the reaction Hf(NH2)Cp2* → Hf(NH2)(Cp)* + (Cp)* on Hf/N-terminated HfN(100) / optB88-vdW//rev-vdW-DF2 (remark: this method puts whole depositions too far uphill) / surface reaction energy ΔE, each adsorbate in its own cell: -0.50 eV
OH/H-terminated AlN(10$\bar{1}$0) (one OH per surface Al, one H per surface N), etch step *NH + HCl(g) → Cl (held as an anion, near the surface but with no covalent bond to it) + *NH-H (HCl splitting its H-Cl bond), computational cell spanning 0.93 nm² in the surface plane / RPBE//r2SCAN+rVV10 (remark: not checked against measurements; other bonds change too; the surface is metastable, as it has a lower form) / product energy relative to the separated reactants: -0.15 eV
the reaction Al(N(CH3)2)2(acac)* → Al(N(CH3)2)(acac)* + N(CH3)2* on Al/Cu-terminated θ-CuAl2(101), acac: acetylacetonate / RPBE//rev-vdW-DF2 (remark: this method puts whole depositions too far uphill) / surface reaction energy ΔE, each adsorbate in its own cell: -0.09 eV
CH$_{3}$CH$_{2}$OH* dissociating to CH$_{2}$CH$_{2}$OH* + H* on Ru(0001) at 3.1 Me-amd/nm², 1.59 nm² cell, Me-amd: N,N'-dimethylacetamidinate / RPBE//rev-vdW-DF2 (remark: not checked against measurements) / surface reaction energy ΔE, each adsorbate in its own cell: 1.29 eV
the reaction Al(CH3)F* → AlF* + CH3* on Al-terminated Ni2Al3(10-11) / rev-vdW-DF2 (remark: this method puts whole depositions too far uphill) / surface reaction energy ΔE, each adsorbate in its own cell: -0.28 eV
H$_{2}$* dissociation to 2 H* on NiAl(110) (Al/Ni termination, 7.5 I/nm² precoverage), 0.94 nm² of surface per periodic cell / r2SCAN+rVV10//rev-vdW-DF2 (remark: not checked against measurements) / surface reaction energy ΔE, each adsorbate in its own cell: -0.16 eV
hydroxylated m-ZrO$_{2}$($\bar{1}$11) (2.3 terminal OH, 2.3 bridging OH and 2.3 H$_{2}$O nm⁻²), reaction O-H* + AlCl3 → O-AlCl2* + HCl (first ligand exchange), calculated in a cell of 1.33 square nanometers / rev-vdW-DF2//r2SCAN+rVV10 (remark: not checked against measurements) / ΔE from infinitely separated reactants to infinitely separated products for the best of the sites tested: -1.95 eV
amorphous Si$_{3}$N$_{4}$ slab bearing 4.3 NH$_{2}$ and 4.3 NH per square nanometer of surface, etch step (*N)2(*NH)Si(NH2) + HF(g) → (*N)(*NH)SiF(NH2) + *NH (HF breaking the Si-N back bond (to *N), with a neighbouring group of the surface as the proton's relay), at the Si atom initially coordinated to four N atoms at 1.71, 1.71, 1.81 and 1.85 Å, breaking the 1.85 Å bond, 1.16 nm² supercell / HSE06-D3(BJ)//r2SCAN+rVV10 (remark: not checked against measurements; one patch of a glass that a learned potential made; one site of one small amorphous model; the surface is metastable, as it has a lower form) / reaction energy E$_{rxn}$ of product formation at the best site located, referenced to infinitely separated reactants: -2.18 eV
HfSi(210) surface reaction SiBrCl$_{3}$* → SiCl$_{3}$* + Br* (Si-terminated slab, cell edges b < c < a) / optB88-vdW//rev-vdW-DF2 (remark: not checked against measurements) / surface reaction energy ΔE, each adsorbate in its own cell: -2.26 eV
the reaction O3* → O2* + O* on Rh(211) precovered with 2.8 CH2CHCH2 per nm², 1.07 nm² cell / optB88-vdW//rev-vdW-DF2 (remark: not checked against measurements; an adsorbed state may be short-lived; it may split as it lands; the layer rearranges into a higher form than its reference, and a lower one may exist) / surface reaction energy ΔE, each adsorbate in its own cell: -2.53 eV
reaction Al(acac)* → Al* + acac* on Al/Ru-terminated RuAl(110), acac: acetylacetonate / rev-vdW-DF2 (remark: this method puts whole depositions too far uphill) / surface reaction energy ΔE, each adsorbate in its own cell: 0.43 eV
normal-density amorphous SiO$_{2}$ generated by bond switching, reaction Si-O + HBr → Si-Br + H-O of one molecule with one Si-O bond, scission of a representative 1.6 Å bond, with 4 O around the attacked silicon and 2 Si subtending 155° at the leaving oxygen / r2SCAN on r2SCAN+rVV10 geometries (remark: the same calculation in r2SCAN+rVV10 missed its lab check on reaction energies; the glass is a bond-switching model; the attacked bond doesn't fully break) / net reaction energy E$_{rxn}$ (reference: molecule in vacuum and empty glass matrix, negative values favorable): 1.76 eV